compound & method & result \\
\hline
Bi(01$\bar{1}$2) (R$\bar{3}$m)/W(110) (Im$\bar{3}$m) junction, coincidence cell 2 & r²SCAN+rVV10 & work of separation 2.45 J/m²; shortest distance across 2.85 Å; contact potential -1.04 eV \\
Ni$_{3}$C(10$\bar{1}$4) (R$\bar{3}$c)/PrCd(110) (Pm$\bar{3}$m) junction & r²SCAN+rVV10 & work of separation 3.28 J/m²; shortest distance across 2.53 Å; contact potential 1.40 eV \\
BaTe(100) (Fm$\bar{3}$m)/HfZrO$_{4}$(001) (P$\bar{1}$) [baddeleyite (001)] junction & r²SCAN+rVV10 & work of separation 0.965 J/m²; shortest distance across 2.61 Å; interface dipole -1.08 eV \\
InP(110) (F$\bar{4}$3m)/TiPtSn(110) (F$\bar{4}$3m) junction & r²SCAN+rVV10 & work of separation 2.37 J/m²; shortest distance across 2.55 Å; interface dipole -0.233 eV \\